Computed values

Within rev-vdW-DF2, the transition state for diffusion of N into the Si-terminated IrSi(011) surface (axes b < a < c, 1.3 N atoms/nm², between its most stable site up to 2.15 Å deep and that 2.15 to 4.3 Å deep) (remark: a whole plane shifted sideways, so it may depend on the slab's size) is found to have a height of the nitrogen atom over the uppermost atoms of the pristine surface of -4.01 angstrom, a nearest-neighbor N–Si distance of 1.68 angstrom, a nearest-neighbor N–Ir distance of 1.93 angstrom and a QTAIM charge of N of -1.65 e.
Si3N4 (space group P63/m) (β-Si3N4 structure, (11-20)[0001] shear, other stress components relaxed) was studied in DFT (PBEsol) (remark: the same calculation in r2SCAN missed its lab check), where its ideal shear strength (first maximum of the true stress) equals 19.5 GPa.
An O atom (neighbours Ga at 1.86 Å (which has 4 O), Zn at 1.95 Å (4 O), In at 2.11 Å (5 O)) in amorphous InGaZnO4 of low density (5.24 g/cm³) (defect-free, quenched sample 1) was studied in HSE06 ΔSCF on r2SCAN geometries (remark: not checked against measurements; a learned potential made the glass), where its O 1s chemical shift in binding energy, referenced to the average of all O sites in the defect-free film equals -0.17 eV.
A Si atom (bonded to 2 Si at 2.33 to 2.34 Å and 2 Ge at 2.38 Å; 8.7 Å into the Si0.75Ge0.25 from the interface) in a stack of nitrided SiO2 on Si0.75Ge0.25(110) strained to Si was studied in PBEsol ΔSCF on HSE06 geometries (remark: atoms' shifts narrowly missed their lab check; one small model of the interface; the frozen core made Si's shifts 12% too large in test molecules), where its Si 2p core-electron binding energy shift (ΔCEBE), with the Si0.75Ge0.25 interior average set to zero equals 0.00 eV, its Si 2p core-level shift in the initial-state approximation, referenced to the mean line inside the Si0.75Ge0.25 equals 0.00 eV and its screening contribution to the Si 2p binding energy shift relative to the average in the Si0.75Ge0.25 interior equals 0.00 eV.
Within HSE06//r2SCAN+rVV10, the reaction N(surface) + 3/2 F2(g) → 3 F(surface) + 1/2 N2(g) on AlN(10-10), with one F on each top Al and one H on each top N, after replacing 1.1 N per nm² by 3 F each (0.93 nm^2 surface supercell) (remark: not checked against measurements; a rebuilt layer, which a real surface needn't reach) is found to have a mean differential reaction energy over the range from zero to this coverage of -9.62 eV.
The reaction O-[C4H12NSi]* + Ta(NMe2)5 → O-Ta(NMe2)4* + [C4H12NSi]NMe2 (Ta(NMe2)5 = pentakis(dimethylamido)tantalum) at a full inhibitor layer of bis(dimethylamino)dimethylsilane (bound by SiMe2(NMe2)2 + H* → SiC4H12N* + C2H7N; 2.1 per nm²), less one molecule per cell, on non-crystalline SiO2 with 4.1 surface OH groups per square nanometer (1.45 nm² periodic slab, gas held at 10 Pa) was studied in transition-state theory on HSE06-D3(BJ)//r2SCAN+rVV10 (remark: not checked against measurements; from a constrained structure, not a true saddle; one patch of a glass that a learned potential made; the reference layer relaxed to a lower form; the slab has a lower form; with estimated vibrations), where its log10 of the net turnover frequency in s⁻¹ at 150 °C, neglecting competing reactions equals -15.7, its log10 of the net turnover frequency in s⁻¹ at 250 °C, neglecting competing reactions equals -13.0 and its log10 of the net turnover frequency in s⁻¹ at 350 °C, neglecting competing reactions equals -11.1.
Within transition-state theory on optB88-vdW//r2SCAN+rVV10, the reaction HfCl4 → HfCl3* + Cl* on clean TiN(100) surface (1.16 nm² periodic slab, gas held at 10 Pa) (remark: r2SCAN+rVV10 missed its lab check on sticking probabilities) is found to have an activation energy of the reaction from the adsorbed state, from the local Arrhenius slope at 250 °C of 1.51 eV, a log10 of the surface reaction rate constant relative to the adsorbed state, k in s⁻¹, T = 250 °C of -1.1, a log10(k_−1/s⁻¹) for the reverse step at 250 °C of 11.2 and a log10 of the forward rate per site in s⁻¹ at 250 °C, ignoring the reverse reaction of -1.1.
trivalent Si center back-bonded to two Si atoms and one O atom near the interface of Si(001)/SiO2/HfO2 (0.6 Å into the Si from interface 1, the upper (001) face of Si against SiO2, total charge 0, reaction: Si• + H2 → Si-H + H) was studied in r2SCAN meta-GGA (remark: one path at one site in one model; the released atom ends up bonded, not free; only H's modes are counted; the same calculation in HSE06 missed its lab check), where its ZPE correction to E_a,fwd with ordinary hydrogen (protium) equals -0.140 eV, its change in forward barrier height due to zero-point energy, deuterated equals -0.099 eV, its zero-point energy correction to the reverse barrier for hydrogen equals -0.147 eV, its zero-point energy correction to the reverse barrier for deuterium equals -0.104 eV, its zero-point energy of the products minus that of the reactants, with hydrogen equals 0.008 eV and its zero-point vibrational energy (ZPVE) correction to the energy of reaction, deuterium case equals 0.005 eV.
A germanium-on-aluminum substitution next to a hydrogen interstitial defect (Ge_Al–H_i) in alpha-Al2O3 (charge -2, atom: O with 3 Al at 1.80 to 1.91 Å and 1 Ge at 2.04 Å, 2.0 Å from the defect) was studied in r2SCAN ΔSCF (remark: such values missed their lab check), where its O 1s XPS chemical shift relative to the defect-free host equals -1.62 eV, its O 1s initial-state CLS vs. defect-free bulk equals -1.25 eV and its final-state term of the O 1s CLS (referenced to the defect-free bulk) equals -0.37 eV.
the gas-phase abstraction pathway from NbCl5 + CH3 to NbCl4 + CH3Cl was studied in transition-state theory with Eckart tunneling on CCSD(T)//ωB97X-D3(BJ) (remark: not checked against measurements; its basis overbinds saddles with such heavy atoms, so the barrier is probably too low), where its base-10 logarithm of the limiting high-pressure rate constant k_∞ in cm³ molecule⁻¹ s⁻¹ at 100 °C equals -16.2, its base-10 logarithm of the limiting high-pressure rate constant k_∞ in cm³ molecule⁻¹ s⁻¹ at 200 °C equals -15.4, its base-10 logarithm of the limiting high-pressure rate constant k_∞ in cm³ molecule⁻¹ s⁻¹ at 300 °C equals -14.8 and its base-10 logarithm of the limiting high-pressure rate constant k_∞ in cm³ molecule⁻¹ s⁻¹ at 400 °C equals -14.4.
Within transition-state theory on rev-vdW-DF2//r2SCAN+rVV10, the reaction WCl5 → WCl4* + Cl* at a full inhibitor layer of aniline (bound by aniline → C6H6N* + ½ H2; 2.0 per nm²) on clean W(110) (1.48 nm² periodic slab, gas held at 10 Pa) (remark: not checked against measurements; from a constrained structure, not a true saddle; the inhibitors move aside, over an unknown barrier; with estimated vibrations) is found to have an activation energy of the reaction from the adsorbed state, from the local Arrhenius slope at 400 °C of 0.63 eV, a log10 of the surface reaction rate constant relative to the adsorbed state, k in s⁻¹, T = 400 °C of 8.5, a log10(k_−1/s⁻¹) for the reverse step at 400 °C of 6.7 and a log10 of the forward rate per site in s⁻¹ at 400 °C, ignoring the reverse reaction of 4.0.
Within rev-vdW-DF2//r2SCAN+rVV10, the reaction Si2H6(g) + H* → SiH3* + SiH4(g) (exchange with a surface group; the molecule's Si atom gives one of its own H atoms to the leaving group, and takes the surface's) at a surface Ge atom on H-passivated Ge(111) (periodic surface cell, 1.25 nm²) (remark: not checked against measurements; a higher saddle may lie on the way) is found to have an activation energy from the adsorbed state of 1.61 eV, a transition state energy with respect to the isolated reactants of 1.41 eV, an energy barrier of the reverse surface reaction, from adsorbed products of 2.00 eV and an energetic span of the reaction path, desorption included (largest rise from any state to a later one) of 1.61 eV.
the surface step CHCHCHCHCH* + O* → CHCHCCHCH* + OH* on the (110) face of molybdenum was studied in r2SCAN+rVV10//rev-vdW-DF2 (remark: not checked against measurements), where its ΔE of reaction with adsorbates at infinite separation equals 0.64 eV.
the CsCl-type RuAl(110) / C11b MoSi2(110) junction (bottom layer named first, 11:8 surface-cell coincidence, residual strain ≤ 2.1%, close-packed rows at 13° to those of the preceding crystal) was studied in r2SCAN meta-GGA (remark: an idealized interface), where its net Bader charge on the lower RuAl per unit interface area equals -0.4 e/nm² and its Q_Bader/A of the upper MoSi2 equals 0.4 e/nm².
polar Pca2₁ ZrO2 with cation-site Ta and anion-site N fractions of 3.12% and 1.56% respectively (zero stress, single Zr31TaO63N SQS, homogeneous polarization switching via the tetragonal phase) was studied in r2SCAN+rVV10, where its transition-state cell volume normalized per cation site equals 33.92 Å^3 and its calculated band gap (at the transition state) equals 4.18 eV.
F_i migration in Ru2Al3 (space group I4/mmm) (at the highest-energy saddle point for 3D diffusion, F coordinated by 2 Al and 2 Ru) was studied in r2SCAN meta-GGA, where its partial charge on fluorine from Bader analysis equals -0.95 e and its Bader atomic volume of fluorine equals 8.4 Å^3.
the reaction AlH(AsH3)(g) + e⁻ → Al(AsH3)⁺(g) + H(g) + 2e⁻ was studied in r2SCAN-D4//ωB97X-D3(BJ) (remark: not checked against measurements; the neutral has a lower form), where its reaction threshold energy from thermochemistry at 0 K equals 8.50 eV.
Within transition-state theory on rev-vdW-DF2//r2SCAN+rVV10, the reaction HfCp(NMe2)3 → C11H22HfN3* + H* (by C-H scission; HfCp(NMe2)3 = (cyclopentadienyl)tris(dimethylamido)hafnium) at a full inhibitor layer of CF3COOH (bound by CF3COOH → C2O2F3* + ½ H2; 6.1 per nm²) on bare Cu(111) (1.48 nm² cell, gas at 10 Pa) (remark: not checked against measurements; a higher saddle may lie on the way; a surface atom is drawn up, over an unknown barrier; an unconfirmed saddle; the inhibitors move aside, over an unknown barrier; with estimated vibrations) is found to have a log10(k_−1/s⁻¹) for the reverse step at 250 °C of 8.5 and a log10 of the reactive sticking coefficient at 250 °C of -22.5.
Within HSE06 + Boltzmann transport with a constant relaxation time, Ni13Ga9 (space group C2/m) (r2SCAN structure, axes b < c < a) (remark: the same calculation in r2SCAN missed its lab check on Hall coefficients for a constant mean free path) is found to have an orientationally averaged weak-field ordinary Hall coefficient at 295 K of -0.032 ×10⁻¹⁰ m³/C.
Within RPBE on rescaled rev-vdW-DF2 geometries, Ag in place of one Si atom 4.9 Å below the Ni/Si-terminated NiSi(111) surface (axes b < a < c) (remark: the same calculation in rev-vdW-DF2 missed its lab check on pure metals) is found to have a substitution energy of Ag for Si relative to bulk Ag and bulk Si of 1.82 eV.
Within transition-state theory on optB88-vdW//r2SCAN+rVV10, the reaction [C4H7O]* + Ru(chd)(CO)3 → [C4H7O]Ru(chd)(CO)2* + CO (Ru(chd)(CO)3 = tricarbonyl(1,3-cyclohexadiene)ruthenium) at a full inhibitor layer of butanal (bound by butanal → C4H7O* + ½ H2; 3.8 per nm²), less one molecule per cell, on clean Ru(0001) (1.57 nm² periodic slab, gas held at 10 Pa) (remark: not checked against measurements; a spectator ligand has slipped on or left its metal; from a constrained structure, not a true saddle; the top may be a constrained point on the way into the layer; with estimated vibrations) is found to have a log10 of the net turnover frequency in s⁻¹ at 150 °C, neglecting competing reactions of -3.0, a log10 of the net turnover frequency in s⁻¹ at 250 °C, neglecting competing reactions of -2.8 and a log10 of the net turnover frequency in s⁻¹ at 350 °C, neglecting competing reactions of -2.7.
the aqueous Si(SiH3)2(OH)-H + H2O reaction (Si-H cleavage, Si cluster model) (microsolvated by 3 additional waters, in pure water, associative channel) was studied in LC-ωPBE-D3(BJ)/SMD//B3LYP-D4 (remark: this method missed its lab check; the change with temperature is unreliable), where its log10 of the reaction rate per bond in 1/s from the Eyring equation for pure water at 80 °C equals -3.3 and its log10 of the reaction rate per bond in 1/s from the Eyring equation for pure water at 160 °C equals -1.9.
the gas-phase reaction Zn(iPr)Cl → ZnHCl + propene was studied in transition-state theory on CCSD(T)//PBE0-D3(BJ) (remark: not checked against measurements), where its log10 of the high-pressure-limit rate constant in s⁻¹ at 200 °C equals -10.7, its log10 of the high-pressure-limit rate constant in s⁻¹ at 300 °C equals -6.4 and its log10 of the high-pressure-limit rate constant in s⁻¹ at 400 °C equals -3.4.
A manganese-on-lanthanum substitution (MnLa) in hexagonal La2O3 (space group P-3m1) (spin magnetic moments of 3 and 4 μB in charge states +1 and 0, respectively, metastable in charge state +1) was studied in HISS (remark: one charge is never the lowest (negative U); may be a broken-symmetry spin state; the host also self-traps holes; from an extrapolated curve; such barriers missed their lab check, and real ones can be far lower), where its classical barrier for hole capture at charge state 0 (configuration-coordinate diagram) equals 0.00 eV.
Within HSE06 on r2SCAN+rVV10 geometries, a vertical stack of monolayer PtSe2 (top) and polar monolayer CuInP2Se6 (bottom) (√3×√3 on 1×1 cells, rotated by 30°, the polar layer strained to fit, as the polar layer's dipole switches from away from PtSe2 to toward it) (remark: not checked against measurements) is found to have a shift in VB offset, PtSe2 VB top minus polar-layer VB top of -0.294 eV, a change in conduction band alignment (CBM of PtSe2 referenced to the polar layer's CBM) of -0.368 eV and a change in the average electrostatic potential at the PtSe2 atoms relative to that at the polar-layer atoms of 0.315 V.
Within rev-vdW-DF2//r2SCAN+rVV10, the reaction Ru(tmm)(CO)3 → Ru(tmm)(CO)2* + CO (Ru(tmm)(CO)3 = tricarbonyl(trimethylenemethane)ruthenium) at a full inhibitor layer of acetic acid (bound by AcOH + OH* → C2H3O2* + H2O; 5.7 per nm²), less one molecule per cell, on wz-CoO(0001) with 5.7 bridging OH nm⁻², as a model of the native oxide on cobalt (simulation cell cross-section 1.40 nm²) (remark: not checked against measurements; this method nearly closes the oxide's gap) is found to have a TS energy relative to separated reactants of 1.67 eV, an activation barrier from the adsorbed state of 2.24 eV, a change in transition-state energy on inhibition, inhibited minus uninhibited, most favourable site on each surface of 0.76 eV, an energy of the adsorbed products relative to the separated reactants of 1.43 eV and a reaction energy from the separated reactants to the separated products of 1.44 eV.
the formation of [HfCl6]²⁻ from [HfCl5(H2O)]⁻ and Cl⁻ with loss of H2O in aqueous solution was studied in PBE0-D3(BJ)/SMD//B3LYP-D4 with no outer waters (remark: the same calculation in ωB97M-V/SMD missed its lab check; the method's mean absolute error on like measurements is 8.8 log units), where its log10 of the association constant at 25 °C equals 5.0.
the gas-phase ligand exchange TaI5 + BH3 → TaHI4 + BH2I was studied in collision-limit rate theory on PBE0-D3(BJ)//ωB97X-D3(BJ) (remark: not checked against measurements; no saddle was found, and the real rate may be far lower; one step's saddle wasn't found in DFT), where its decadic logarithm of an upper limit on the reaction rate constant in cm³ per molecule per second at 100 °C in the high-pressure limit equals -11.0, its decadic logarithm of an upper limit on the reaction rate constant in cm³ per molecule per second at 200 °C in the high-pressure limit equals -10.3, its decadic logarithm of an upper limit on the reaction rate constant in cm³ per molecule per second at 300 °C in the high-pressure limit equals -9.9 and its decadic logarithm of an upper limit on the reaction rate constant in cm³ per molecule per second at 400 °C in the high-pressure limit equals -9.6.
An iridium-on-aluminum substitution (IrAl) in AlAs was studied in r2SCAN with HSE06 band edges + a polaron self-interaction correction (remark: such peaks were too low in GaN), where its vertical emission energy for radiative electron capture by the +1 state equals 1.00 eV.
RP-structured Ca3Zr2O7 (orthorhombic Cmc2_1, stress-free, axes of the undistorted Ruddlesden-Popper cell, a ≤ b) was studied in DFT (PBEsol) (remark: not checked against measurements), where its average polar shift of Zr in the a direction equals 0.045 angstrom, its average polar displacement of Zr along b equals 0.045 angstrom, its average polar displacement of Zr along c equals 0.000 angstrom and its formal-charge ionic polarization equals 15.6 μC/cm².
Within PBEsol ΔSCF on r2SCAN+rVV10 geometries, an N atom (bonded to 2 C and Si, and to Ru of the surface) of intact adsorbed SiH3(NMe2) on clean RuAl(110) surface (adsorbate coverage of 1.00 per nm²) (remark: not checked against measurements; at best metastable, as a reacted form is lower) is found to have a core-level N 1s binding-energy shift (relative to N bonded to 2 C and Si in gaseous SiH3(NMe2), after adding the adsorbate-free surface's work function) of -0.05 eV.
Within RPBE//r2SCAN+rVV10, the reaction GaCl2* + F* + HCl(g) → GaCl3* + HF(g) at a top Ga atom (originally bonded to 3 F and 2 O) on fluorinated β-Ga2O3 (010) surface with an F coverage of 11.6 nm⁻² (1.37 nm^2 surface supercell) (remark: not checked against measurements; a state may be metastable; the surface is metastable, as it has a lower form) is found to have a ΔE_uptake of the ligand of -0.21 eV.